According to SCAN, K6O2S (P-31m) (at 1.5 GPa) has a volume of 28.2 A^3/atom.
According to RS-DDH, SrMnF6 (R-3m, No. 166) has a magnetic moment per atom of 0.38 μB/atom.
According to GGA-PBEsol, ZnIn2HfO6 (R3) (on the lattice of ZnIn2GeO6) has a calculated smallest direct gap of 2.658 eV.
At the PET-MAD-S 1.6 (machine-learned potential) level, phi-AgIn2 (I4/mcm) (at 2 GPa) shows a lowest q = 0 optical phonon frequency ν_opt (minus sign if imaginary) of 39.48 1/cm.
At the PBEsol+DMFT level, Ti4N2PSe (P-6m2) shows a highest long-lived on-site d-electron moment in the paramagnetic (PM) phase of 0.111 Bohr magnetons, an instantaneous d-shell moment (maximum over sites) of 1.548 Bohr magnetons and a ratio of the quasiparticle effective mass to the band mass of 1.190.
At the DFT-LDA level, In4NAs3 (P3m1, No. 156) shows an electronic density of states near the Fermi level (within about 0.2 eV) of 0.103 states/eV per atom.
At the GGA-PBEsol level, Sn3SiGe4 (Amm2, No. 38) shows an electronic density of states near the Fermi level (within about 0.2 eV) of 0.083 states/eV per atom.
According to TM, Cu2CdSiSSe3 (Cm, No. 8) (+0.8% uniaxial deformation along [100]) has a calculated smallest direct gap of 0.702 eV.
According to revTPSS, BeHg3S4 (I-42m, No. 121) (remark: doubtful: it includes the strain energy of another functional's geometry) has an E_form of -0.30 eV atom⁻¹.
At the HSE06+D3 level, LaF2I (R-3m, No. 166) shows a calculated smallest direct gap of 4.789 eV.
At the GGA-PBEsol level, Rb2PbF2Cl2 (I4/mmm, No. 139) shows a harmonic mean of the directional hole effective masses of 0.589 mₑ, a shear modulus (VRH average) of 11.50 GPa, a Young's modulus (Voigt–Reuss–Hill average) of 29.93 GPa, an elastic constant C11 of 65.51 GPa and an elastic constant C12 of 16.25 GPa.
According to HSE, CaO2 (Immm, No. 71) has a volume of 12.8 A^3/atom.
At the TM level, IrIn (Pm-3m, No. 221) shows an electronic density of states near the Fermi level (within about 0.4 eV) of 0.522 states/eV per atom.
At the PET-OMAD-S (machine-learned potential) level, CSi2Ge3 (Imm2, No. 44) shows a bulk modulus B0 of 99 GPa.
At the HSE level, AuSn2 (Pnnm, No. 58) (+1.5% equibiaxial strain in (010)) shows a calculated bandgap of 0.00 eV. Experiment gives unstrained AuSn2 (Pbca) a band gap of 0 eV (a metal, no gap).
At the rVV10 level, WTiSe3Te (P3m1, No. 156) (remark: without LO-TO splitting) shows an ω_max(Γ) of 305 1/cm.